* indium gallium oxide (amorphous, 1 In per 5 Ga), Ga atom (bonded to 4 O; to 5 O without the defect; 3.80 Å from the defect) at an O vacancy holding one H (charge +1; as H on metal; the missing O was bonded to 1 In and 2 Ga; nearest metals Ga at 1.8 Å, In at 2.3 Å, Ga at 3.0 Å, Ga at 3.6 Å and Ga at 3.7 Å): DFT (r2SCAN) (remark: not checked against measurements; a learned potential made the glass; includes a lasting rearrangement of the glass; without the cell's charged background, about 0.2 eV higher per unit of positive charge; with the core hole its sign may differ) initial-state Ga 1s binding-energy shift (relative to its element's mean in the defect-free film) -0.25 eV, initial-state Ga 1s binding-energy shift (relative to the same atom without the defect) -0.27 eV
* gallium zinc oxide (amorphous, 2 Ga per 1 Zn), Ga atom (neighbours O at 1.79, 1.84, 1.86 and 1.92 Å; nearest metal Ga at 2.86 Å; 3.55 Å from the defect) at an O vacancy (charge +2; the missing O was bonded to 3 Ga; nearest metals Ga at 2.0 Å, Ga at 2.5 Å, Ga at 3.1 Å, Ga at 3.5 Å and Ga at 3.5 Å): DFT (r2SCAN) (remark: not checked against measurements; a learned potential made the glass; without the cell's charged background, about 0.2 eV higher per unit of positive charge; with the core hole its sign may differ) initial-state Ga 1s binding-energy shift (relative to its element's mean in the defect-free film) 0.06 eV, initial-state Ga 1s binding-energy shift (relative to the same atom without the defect) -0.31 eV